SnCdZnGeAs4 in P1 was studied in DFT (r2SCAN) (remark: doubtful: the gap is so narrow that the bands may be inverted), where its mh* (harmonic average over directions) equals 0.062 m_e.
Within hybrid DFT (HSE06), a neutral Al vacancy in HfAuAl in P-6m2 (36-atom cell, from the pure elements) (remark: doubtful: it includes the strain energy of another functional's geometry) is found to have a formation enthalpy of 2.7 eV.
A neutral vacancy on the As sublattice (V(As)) (7-fold site) in Ni3PdTiZrHfAs4 in P1 (33-site supercell) was studied in DFT (r2SCAN), where its average nearest-neighbor outward relaxation at the defect site equals -0.038 Å and its largest host-atom relaxation distance equals 0.142 Å.
In7PAs4Sb2 in P1 was studied in mBEEF, where its calculated HOMO-LUMO gap equals 0.000 eV.
Within DFT (r2SCAN), a neutral Ag interstitial in LiAgCl2 in P-4m2 (32-atom cell, from the pure elements) is found to have a formation enthalpy of 2.0 eV.
Within DFT (r2SCAN), BiCuBa(11-20) in P-6m2 (6.9 Å thin film) is found to have a surface energy γ of 0.7 J/m^2.
Within hybrid DFT (HSE06), the (001) surface of Sr3Pd2As3 in Cmcm (7.9 Å film) (remark: doubtful) is found to have a work function Φ of 4.1 eV.
Within hybrid DFT (HSE06), AlGaO3 in Cm is found to have a unit-cell edge length a of 15.94 Å, a cell parameter along the b axis of 3.066 Å and a unit-cell edge length c of 6.123 Å.